Task: estimate the DFT-PBEsol result for interstitial F at the 60° dislocation with Burgers vector b = 1/2⟨110⟩ in Pt (space group Fm-3m, cubic) (slip vector 1/2⟨110⟩ on (111), line sense along ⟨110⟩, one defect per 8.3 Å of dislocation length).
Answer: shortest bond length of F at the dislocation core 2.13 angstrom, Löwdin atomic charge of F at the dislocation core -0.52 e, distance r from the core center, most stable site 3.0 angstrom and excess Voronoi volume of its most stable site in the clean dislocation core 4.6 %

Task: estimate the DFT-r2SCAN result for F_i at the 90° P-core Shockley partial in InP (space group F-43m, cubic) (Burgers vector 1/6⟨112⟩, line along ⟨110⟩, glide plane (111), core structure: glide set, with the double-period reconstruction, one defect per 16.7 Å of line).
Answer: dNN(F), bulk, q = -1 2.41 angstrom and Löwdin charge of F in the bulk, charge state -1 -0.54 e